First-principles data

r2SCAN run on PbZrO3 in Amm2 (remark: doubtful: it includes the strain energy of another functional's geometry) finished: formation energy per atom = -2.76 eV/atom
BLYP+SOC run on trigonal GeSiCSn in P3m1 (remark: doubtful: it includes the strain energy of another functional's geometry) finished: formation energy per atom = 0.50 eV/atom
SCAN run on orthorhombic PdPtSn2 in Pmn21 (remark: doubtful: it includes the strain energy of another functional's geometry) finished: formation energy per atom = -0.59 eV/atom
WC run on Cs4HfZrI12 in R-3m (remark: doubtful: it includes the strain energy of another functional's geometry) finished: formation energy per atom = -1.66 eV/atom